{"compound": "CCHCHCHC(C)CHC* dissociation to CCHC(C)CHCHCC* + H* on CO/Ru(0001) with 3.9 CO species/nm²", "system": "cell cross-section 1.02 nm^2", "method": "harmonic transition-state theory on RPBE//rev-vdW-DF2", "remark": "the barrier may be too high, as the path starts above the reactants' lowest state", "log10(k_1/s⁻¹), forward step, T = 200 °C": -2.4, "log10(k_1/s⁻¹), forward step, T = 300 °C": 0.4, "log10(k_1/s⁻¹), forward step, T = 400 °C": 2.4, "log₁₀(k_−1/s⁻¹), reverse step, per site with θ = 1 for each reacting adsorbate, T = 300 °C": 3.7}
{"compound": "ligand-dissociation step Mo(cyclo[C(CHCH3)CHCHCHCHCH])* ⟶ Mo* + cyclo[C(CHCH3)CHCHCHCHCH]* at the Mo(321) surface", "method": "harmonic transition-state theory on rev-vdW-DF2", "remark": "this method missed its lab check on barriers; no saddle, as the path falls straight to the products", "log10(k_1/s⁻¹), forward step, T = 200 °C": 10.9, "log10(k_1/s⁻¹), forward step, T = 300 °C": 11.2, "log10(k_1/s⁻¹), forward step, T = 400 °C": 11.4, "log₁₀(k_−1/s⁻¹), reverse step, per site with θ = 1 for each reacting adsorbate, T = 300 °C": 8.6}
{"compound": "Langmuir–Hinshelwood step N2H4* + Cl* → NH2NH* + HCl* on the (111) surface of Rh precovered with 4.0 Cl per nm²", "system": "cell cross-section 1.01 nm^2", "method": "harmonic transition-state theory on RPBE//rev-vdW-DF2", "log10 of the forward rate coefficient in s⁻¹ per surface site at 200 °C, for unit coverages of the reactants": 2.9, "log10 of the forward rate coefficient in s⁻¹ per surface site at 300 °C, for unit coverages of the reactants": 4.9, "log10 of the forward rate coefficient in s⁻¹ per surface site at 400 °C, for unit coverages of the reactants": 6.3}
{"compound": "Al(C2H5)I2(ads) → Al(C2H5)I(ads) + I(ads) on Al-terminated γ-TiAl(110)", "method": "harmonic transition-state theory on r2SCAN+rVV10//rev-vdW-DF2", "remark": "the same calculation in rev-vdW-DF2 missed its lab check on barriers; the slab's lower magnetic state isn't used", "log10(k_1/s⁻¹), forward step, T = 200 °C": 11.9, "log10(k_1/s⁻¹), forward step, T = 300 °C": 11.9, "log10(k_1/s⁻¹), forward step, T = 400 °C": 12.0, "log₁₀(k_−1/s⁻¹), reverse step, per site with θ = 1 for each reacting adsorbate, T = 300 °C": 11.7, "log10 of the reactive sticking coefficient at 300 °C": 0.0}
{"compound": "reaction Al(C2H5)(Cp)* → Al(Cp)* + C2H5* on Al/Co-terminated CoAl(110)", "method": "harmonic transition-state theory on RPBE//rev-vdW-DF2", "log10(k_1/s⁻¹), forward step, T = 200 °C": -3.0, "log10(k_1/s⁻¹), forward step, T = 300 °C": -0.5, "log10(k_1/s⁻¹), forward step, T = 400 °C": 1.3, "log₁₀(k_−1/s⁻¹), reverse step, per site with θ = 1 for each reacting adsorbate, T = 300 °C": -2.4}
{"compound": "dissociation of adsorbed AlCl2I into adsorbed AlClI and Cl on the Al/Ni-terminated NiAl(110) surface", "method": "harmonic transition-state theory on optB88-vdW//rev-vdW-DF2", "remark": "the same calculation in rev-vdW-DF2 missed its lab check on barriers; a pose with a barely broken bond is lower", "log10(k_1/s⁻¹), forward step, T = 200 °C": 7.8, "log10(k_1/s⁻¹), forward step, T = 300 °C": 8.7, "log10(k_1/s⁻¹), forward step, T = 400 °C": 9.3}
{"compound": "the reaction CH3N(CH)CH2* → CH3NCH* + CH2* on Al/Ir-terminated IrAl(110)", "method": "harmonic transition-state theory on optB88-vdW//rev-vdW-DF2", "remark": "the same calculation in rev-vdW-DF2 missed its lab check on barriers", "log10(k_1/s⁻¹), forward step, T = 200 °C": 1.8, "log10(k_1/s⁻¹), forward step, T = 300 °C": 3.7, "log10(k_1/s⁻¹), forward step, T = 400 °C": 5.0, "log₁₀(k_−1/s⁻¹), reverse step, per site with θ = 1 for each reacting adsorbate, T = 300 °C": 6.0}
{"compound": "cyclo[CCCH(O)CHCH]* → CCHCHCH(C)O* on Ir(211)", "method": "harmonic transition-state theory on r2SCAN+rVV10//rev-vdW-DF2", "remark": "the same calculation in rev-vdW-DF2 missed its lab check on barriers", "log10(k_1/s⁻¹), forward step, T = 200 °C": 4.6, "log10(k_1/s⁻¹), forward step, T = 300 °C": 6.1, "log10(k_1/s⁻¹), forward step, T = 400 °C": 7.1, "log10 k_r (s⁻¹) for the reverse reaction at 300 °C": -0.6}
{"compound": "reaction Ru(CH3C(CH)C(CH2)CH3)(CO)3* → Ru(CO)3* + CH3C(CH)C(CH2)CH3* on Ru/Si-terminated CsCl-type RuSi(110)", "method": "harmonic transition-state theory on optB88-vdW//rev-vdW-DF2", "remark": "the same calculation in rev-vdW-DF2 missed its lab check on barriers; the barrier may be too low, as DFT didn't follow the whole path", "log10(k_1/s⁻¹), forward step, T = 200 °C": 8.9, "log10(k_1/s⁻¹), forward step, T = 300 °C": 9.6, "log10(k_1/s⁻¹), forward step, T = 400 °C": 10.1, "log₁₀(k_−1/s⁻¹), reverse step, per site with θ = 1 for each reacting adsorbate, T = 300 °C": 6.4}
{"compound": "reaction Mo((CH3)3CN)(NH2)* → Mo((CH3)3CN)* + NH2* on Mo/N-terminated β-Mo2N(001)", "method": "harmonic transition-state theory on RPBE//rev-vdW-DF2", "remark": "the program warned about an electronic state", "log10(k_1/s⁻¹), forward step, T = 200 °C": -0.4, "log10(k_1/s⁻¹), forward step, T = 300 °C": 2.0, "log10(k_1/s⁻¹), forward step, T = 400 °C": 3.7, "log₁₀(k_−1/s⁻¹), reverse step, per site with θ = 1 for each reacting adsorbate, T = 300 °C": 11.9}
{"compound": "CH3OH* → CH3* + OH* on Si-terminated TaSi2(10-12)", "method": "harmonic transition-state theory on RPBE//rev-vdW-DF2", "remark": "a structure isn't fully relaxed; a lower path, on which other bonds change too, may exist", "log10(k_1/s⁻¹), forward step, T = 200 °C": 3.0, "log10(k_1/s⁻¹), forward step, T = 300 °C": 5.0, "log10(k_1/s⁻¹), forward step, T = 400 °C": 6.3, "log₁₀(k_−1/s⁻¹), reverse step, per site with θ = 1 for each reacting adsorbate, T = 300 °C": -7.8, "log10 of the reactive sticking coefficient at 300 °C": -11.6}
{"compound": "surface reaction CH3C(O)NCH2* + O* ⟶ CH3C(O)NCH* + OH* on the Co(0001) slab", "method": "harmonic transition-state theory on RPBE//rev-vdW-DF2", "log10 of the forward rate coefficient in s⁻¹ per surface site at 200 °C, for unit coverages of the reactants": 2.4, "log10 of the forward rate coefficient in s⁻¹ per surface site at 300 °C, for unit coverages of the reactants": 4.3, "log10 of the forward rate coefficient in s⁻¹ per surface site at 400 °C, for unit coverages of the reactants": 5.6, "log₁₀(k_−1/s⁻¹), reverse step, per site with θ = 1 for each reacting adsorbate, T = 300 °C": 6.1}
{"compound": "reaction Ti(CH3CH(CH3)O)4* → Ti(CH3CH(CH3)O)3* + CH3CH(CH3)O* on Si-terminated C54-TiSi2(111)", "method": "harmonic transition-state theory on optB88-vdW//rev-vdW-DF2", "remark": "the same calculation in rev-vdW-DF2 missed its lab check on barriers", "log10(k_1/s⁻¹), forward step, T = 200 °C": -1.3, "log10(k_1/s⁻¹), forward step, T = 300 °C": 1.2, "log10(k_1/s⁻¹), forward step, T = 400 °C": 3.0, "log₁₀(k_−1/s⁻¹), reverse step, per site with θ = 1 for each reacting adsorbate, T = 300 °C": -1.1, "log10 of the reactive sticking coefficient at 300 °C": -2.5}
{"compound": "*Ta(NH)F3 + *H → *Ta(NH)F2 + *HF step over N-terminated ε-phase TaN(10-11)", "method": "harmonic transition-state theory on optB88-vdW//rev-vdW-DF2", "remark": "the same calculation in rev-vdW-DF2 missed its lab check on barriers; only an estimate, as no saddle converged; a reactant or product has no intact minimum", "log10 of the forward rate coefficient in s⁻¹ per surface site at 200 °C, for unit coverages of the reactants": -17.0, "log10 of the forward rate coefficient in s⁻¹ per surface site at 300 °C, for unit coverages of the reactants": -11.6, "log10 of the forward rate coefficient in s⁻¹ per surface site at 400 °C, for unit coverages of the reactants": -7.8}
{"compound": "reaction Ni(Me-amd)* → Ni(CH3NC(CH3)NCH2)* + H* on Ni/Si-terminated NiSi(111)", "system": "Me-amd: N,N'-dimethylacetamidinate", "method": "harmonic transition-state theory on RPBE//rev-vdW-DF2", "remark": "the barrier may be too low, as DFT didn't follow the whole path", "log10(k_1/s⁻¹), forward step, T = 200 °C": -1.4, "log10(k_1/s⁻¹), forward step, T = 300 °C": 1.1, "log10(k_1/s⁻¹), forward step, T = 400 °C": 2.9, "log₁₀(k_−1/s⁻¹), reverse step, per site with θ = 1 for each reacting adsorbate, T = 300 °C": -1.6}
{"compound": "reaction Ti(cyclo[CCHCHCHCH])(N(CH3)2)3* → Ti(N(CH3)2)3* + cyclo[CCHCHCHCH]* on Al-terminated Al3Ti(110)", "method": "harmonic transition-state theory on optB88-vdW//rev-vdW-DF2", "remark": "the same calculation in rev-vdW-DF2 missed its lab check on barriers; the barrier may be too low, as DFT didn't follow the whole path", "log10(k_1/s⁻¹), forward step, T = 200 °C": 6.3, "log10(k_1/s⁻¹), forward step, T = 300 °C": 7.3, "log10(k_1/s⁻¹), forward step, T = 400 °C": 8.0, "log₁₀(k_−1/s⁻¹), reverse step, per site with θ = 1 for each reacting adsorbate, T = 300 °C": 3.5}